Computed values

According to SOGGA, the (100) surface of CaTaNO2 (I4/mcm) (5.4 Å film) has an electron affinity of 2.50 eV. At the rev-vdW-DF2 level, sulfur-site chlorine in trigonal ordered GaTe₀.₂₅Se₀.₅S₀.₂₅ (P3m1) (1 of 4 replaced) (remark: doubtful) shows a substitution energy of 0.64 eV.